Calculated properties

DFT (PBEsol) gives Hf2TiMnAl3 (space group P6mm) (+2% [11-20] uniaxial strain, lateral dimensions fixed) a net spin moment of 0.17 μB/atom.
HSE06+BSE gives LaLuY2O6 (space group Pm) (-1% uniaxial strain parallel to [100]) a BSE refractive index at 589 nm of 2.150.
GW (G₀W₀@r2SCAN) predicts that ordered In0.25Al0.75P0.75Sb0.25 (space group Pmm2) has a theoretical band gap Eg of 1.69 eV.
DFT (PBEsol) predicts that CrB-type CaSi (space group Cmcm) (-1% uniaxial strain parallel to [100]) has a theoretical band gap Eg of 0.00 eV.
HSE06 hybrid DFT predicts that ordered LiSe0.75S0.25 (space group P3m1) ([0001]–[11-20] shear strain: +5.4%) has a theoretical direct band gap of 1.385 eV, a total energy per atom referenced to zero strain of 1.081 meV/atom and a σ_shear of 0.371 GPa.
DFT (PBEsol) predicts that Cs3Ga3SbAs2H3 (space group R3) has an arithmetic mean of the Voigt and Reuss shear moduli of 19.87 GPa, a Hill Young's modulus EH of 49.20 GPa, a highest Γ-point phonon frequency of the simulation cell of 1604 cm-1, a ΔH_mix relative to CsGaSbH (P3m1) and CsGaAsH (P3m1) of 1.147 meV/atom, a Poisson's ratio from the Hill-averaged bulk and shear moduli of 0.238 and a speed of sound (longitudinal, polycrystalline) of 3.433 km/s.
DFT (PBEsol) gives ordered Sr0.5Ca0.5Br (space group R-3m) (-1.5% uniaxial strain parallel to [1-100]) (remark: without LO-TO splitting) a highest phonon wavenumber at q = 0 (without LO–TO splitting) of 163 cm-1.
DFT (PBEsol) gives NaCdP (space group F-43m) (remark: doubtful: the gap is so narrow that the bands may be crossed or inverted) a theoretical direct band gap of 0.112 eV.
DFT (PBEsol) predicts that ordered Pb2PI0.5Br0.5 (space group P2/m) has an E_f of -0.36 eV per atom.
Experimentally, FeSi (cubic, P213) has a band gap of 0.06 eV (approximate, below 100 K; gap closes at higher temperature). N12-SX gives FeSi (space group Pm-3m) a theoretical band gap Eg of 0.00 eV.
PET-MAD-S 1.6 (machine-learned potential) predicts that CaLaGaSi (space group Amm2) has a lowest zone-center optical phonon frequency (negative if imaginary) of 97.10 cm-1.
optB88-vdW gives ordered Hf0.5Zr0.5Cu (space group P4mm) (keeping the HfZrAg2 lattice) a theoretical band gap Eg of 0.00 eV.
rev-vdW-DF2+U+SOC gives InGeS (space group P4/nmm) a near-Fermi-level density of states (DOS, window half-width ≈ 0.2 eV) of 0.359 states/eV per atom.
HISS gives Al2B2SbAs3 (space group Cm) a volume per atom of 19.1 A^3/atom.
r2SCAN+rVV10 predicts that Lu6N3S2O (space group C2/m) has an E_f of -2.28 eV per atom.
r2SCAN meta-GGA predicts that ordered Cs1.5Rb0.5CuAs (space group Pm) has a directional harmonic mean hole mass ⟨1/mh*⟩⁻¹ of 1.156 m_0.
rVV10 predicts that F (space group R-3m) (at 2 GPa) (remark: doubtful: two programs disagree under rVV10) has a theoretical direct band gap of 1.545 eV.
HSE06 hybrid DFT gives W2GaC (space group P63/mmc) (at 6 GPa) a lowest zone-center optical phonon frequency (negative if imaginary) of 62.00 cm-1.
When BiSeBr (Pnma) is measured, the optical gap is 1.5 eV (light polarised E parallel to c). revTPSS predicts that BiSeBr (space group P21/m) has a theoretical band gap Eg of 1.39 eV.
HSE06 hybrid DFT predicts that Y2Ir2Cu (space group Immm) has a lowest zone-center optical phonon frequency (negative if imaginary) of 85.88 cm-1.
r2SCAN meta-GGA predicts that K2CdThTeS3 (space group Pm) has a directional harmonic mean hole mass ⟨1/mh*⟩⁻¹ of 0.580 m_0, a highest Γ-point phonon frequency of the simulation cell of 277.8 cm-1 and a ΔH_mix relative to K2CdThTe4 (P2/m) and K2CdThS4 (P2/m) of -9.203 meV/atom.
DFT (PBEsol) gives Al6N5P (space group P31m) (-2.4% biaxial strain in the (0001) plane) a lowest zone-center optical phonon frequency (negative if imaginary) of 189.6 cm-1, a mean phonon thermal conductivity κph at a temperature of 300 K of 79.87 W/(m K), a phonon thermal conductivity perpendicular to the c-axis at room temperature of 78.32 W/(m K), a κL,c(300 K) of 82.98 W/(m K) and an average lattice thermal conductivity of the isotopically pure crystal at room temperature of 79.90 W/(m K).
r2SCAN meta-GGA predicts that trigonal LiNbO3 (ε_biax = -0.5% in the (0001) plane) has a strain perpendicular to the (0001) plane of 0.287 %.
r2SCAN+rVV10 gives SnI2 (space group P3m1) ([0001]–[1-100] shear strain: +3.38%) (remark: without LO-TO splitting) a highest phonon wavenumber at q = 0 (without LO–TO splitting) of 152 cm-1.
PBEsol+DMFT gives CoPtFe (space group Imm2) a largest persistent d-electron local moment in the paramagnet of 2.266 Bohr magnetons and a largest instantaneous d-shell moment m_inst of 2.633 Bohr magnetons.
PET-MAD-S 1.6 (machine-learned potential) predicts that ordered Mg0.75Hg0.25Se (space group P-43m) (ε_biax = +1.6% in the (111) plane) has a volume per atom of 27.7 A^3/atom.
Experiment gives Y2O3 (cubic, Ia-3) at ambient pressure a band gap of 5.6 eV. HSE06 hybrid DFT predicts that Y2O3 (space group Pbcn) (at 20 GPa) has a theoretical band gap Eg of 6.13 eV.
r2SCAN meta-GGA gives Ca3MgPNI2 (space group Pm) a static dielectric constant κ of 14.3.
DFT (PBEsol) gives RbSnSb (space group P3m1) (remark: doubtful: the gap is so narrow that the bands may be inverted) a directional harmonic mean hole mass ⟨1/mh*⟩⁻¹ of 0.195 m_0.
r2SCAN meta-GGA gives GaAl2NP2 (space group P3m1) (ε_biax = +0.5% in the (0001) plane) a lowest zone-center optical phonon frequency (negative if imaginary) of 90.71 cm-1.
r2SCAN meta-GGA predicts that CsClF6 (space group R-3) ((0001) in-plane biaxial strain of +1.6%, no out-of-plane cell relaxation) has a mean nearest-neighbour distance of 1.971 angstrom, a shortest Cl–neighbor distance in the first coordination shell of 1.798 angstrom and a longest Cl–neighbour distance in the first coordination sphere of 1.798 angstrom.
r2SCAN meta-GGA gives RbGeH3 (space group P21/m) a directional harmonic mean hole mass ⟨1/mh*⟩⁻¹ of 1.109 m_0 and a highest Γ-point phonon frequency of the simulation cell of 1799 cm-1.